Calculated properties

Q: What does r²SCAN+rVV10 give for MeSO3H adsorbed on amorphous Si3N4 with 4.3 NH2 and 4.3 NH per nm² (intact molecule, surface coverage 0.86 nm^-2) (remark: one small patch, and a learned potential made the glass; the surface is metastable, as it has a lower form; at best metastable, as a reacted form is lower in r2SCAN+rVV10)?
A: The net Bader charge on the adsorbate is -0.05 e and the vacuum level shift on adsorption is 0.02 eV.

Task: estimate the r²SCAN+rVV10 result for the etch step (*CH2)2(*O)SiF + HCl(g) → (*CH2)2SiClF + *OH (HCl breaking the Si-O back bond; CH2 in place of two of the site's O neighbours) on α-cristobalite SiO2(101) surface with 4.9 single silanols/nm² (1.63 nm² surface cell) (remark: the saddle covers only a later part of the step; the saddle covers only part of the step; charges from the smooth valence density).
Answer: Bader charge of the reacting O atom at the transition state -1.56 e, Bader charge of the reacting Si atom at the transition state 2.97 e, Bader charge of the reacting Cl atom at the transition state -0.73 e and Bader charge of the reacting H atom at the transition state 0.71 e

Q: What does r²SCAN+rVV10 give for scandium-doped Hf0.5Zr0.5O2 in the polar Pca2_1 phase, Sc on 6.25% of cation sites with compensating V_O on 1.56% of O sites (coherent with the (111) plane of the polar phase at +3% biaxial strain, in its own most stable orientation, one SQS supercell (Hf15Zr15Sc2O63))?
A: The volume per cation site is 34.60 Å³ and the mean in-plane stress (positive if tensile) is 8.2 GPa.

Q: What does HSE06 (partly with r²SCAN force constants) + T-matrix and Boltzmann transport give for a carbon-for-gallium substitution in alpha-gallium oxide (off-centre C configuration, q = +1, n_def = 1 × 10^20 cm^-3, phonon–electron scattering omitted, directional avg.) (remark: the same calculation in r2SCAN missed its lab check on dopants that give free carriers; the defect's scattering is probably a little low)?
A: The lattice thermal conductivity at 300 K (free paths limited by boundaries to 20 nm) is 4.88 W/(m K), the lattice thermal conductivity at 300 K (free paths limited by boundaries to 100 nm) is 7.01 W/(m K) and the lattice thermal conductivity at 300 K (free paths limited by boundaries to 1000 nm) is 9.94 W/(m K).